Computed values

According to DFT (r2SCAN), Zn7Ag5 (space group C2/m, monoclinic) (remark: metallic, and in good metals electrons carry most of the heat) has a Pugh's ductility index (B/G) of 3.82, a longitudinal speed of sound of 3.91 km/s, a transverse wave speed cT of 1.72 km/s, an average sound velocity of 1.94 km/s, a characteristic Debye temperature Θ of 232 K and a κL,min of 0.66 W/(m·K).
At the DFT (r2SCAN) level, AuAgSr4 (space group P4/mmm, tetragonal) shows a total spin magnetic moment with spin-orbit coupling of 0.13 μB per formula unit.
At the DFT (r2SCAN) level, NpCrLa2S6 (space group P2_1/c, monoclinic) shows a 5d orbital population per La atom (occupied states) of 1.6, a 4f orbital population per La atom (occupied states) of 0.2, a DOS-weighted average of E − E_VBM over occupied La 4f states of -2.57 eV, a 3d orbital population per Cr atom (occupied states) of 4.7, a DOS-weighted average of E − E_VBM over occupied Cr 3d states of -2.98 eV and a 6d orbital population per Np atom (occupied states) of 2.0.
At the r2SCAN+rVV10 shifted to the HSE06 gap level, Tm2DyNa3Te6 (space group C2/m, monoclinic) (remark: 4f levels left out) shows a theoretical excess of the optical onset over the energy gap of 1.15 eV, a direct absorption onset at α = 10 μm⁻¹ of 3.05 eV, a direct absorption coefficient at 589 nm of 0.00 per μm and a photovoltaic efficiency limit of a 0.5 μm film from direct optical transitions of 2.9 %.
At the DFT (r2SCAN) level, Sc4SiPTe2 (space group P2/m) shows a free-carrier plasma frequency of 3.26 eV, an rms band velocity at the Fermi level of 5.23 ×10⁵ m/s, a ρ0 × λ of 25.3 ×10⁻¹⁶ Ω m², a min. plasma freq. of 2.47 eV, an ωp,max of 3.67 eV and a ρ0λ along the best axis of 20.6 ×10⁻¹⁶ Ω m².
According to r2SCAN+rVV10, C16H12MnN8 (space group C2/c, monoclinic) has a me*[010] of 3.4 m0 and an electron effective mass along a direction 6° from the reciprocal axis c* of 13 m0.
According to r2SCAN+rVV10, the 121Sb Mössbauer spectrum of CrSbTe4 (space group C2/m) has an antimony isomer shift referenced to InSb of -3.12 mm/s, a Sb quadrupole interaction eQV_zz of -1.98 mm/s, an electric field gradient (EFG) Vzz at antimony nuclei of 4.52 ×10²¹ V/m² and a Sb-site field-gradient asymmetry parameter of 0.03.
At the DFT (r2SCAN) level, CuPtMo3N (space group P2_13, cubic) shows an ε″ (interband, 0.5 eV) of 59, an ε″ (interband, 0.75 eV) of 63, an ε″ (interband, 1 eV) of 52, an ε″ (interband, 1.25 eV) of 51, an ε″ (interband, 1.5 eV) of 46 and an ε″ (interband, 2 eV) of 42.
According to DFT (r2SCAN), Ga2CuEu (space group Cmcm, orthorhombic) has a mean Bader effective charge QB of Eu of 1.27 e, a mean Bader effective charge QB of Cu of -0.58 e and a mean Bader effective charge QB of Ga of -0.34 e.
At the DFT (r2SCAN) level, Mo2SrSi2C (space group P4/mmm, tetragonal) shows a mean imaginary part of the interband dielectric function from 800 to 2500 nm of 22.
At the r2SCAN+rVV10 level, BiSn2Ga2 (space group P4/mbm, tetragonal) shows a reflectivity for light of wavelength 450 nm of 83 %, a reflectivity for light of wavelength 550 nm of 85 %, a reflectivity for light of wavelength 633 nm of 87 % and a reflectivity for light of wavelength 650 nm of 87 %.
According to r2SCAN+U+rVV10, TiH2I3 (space group P6_3/mmc, hexagonal) has a shortest H–H distance of 0.75 Å and a shortest Ti–I distance of 2.81 Å.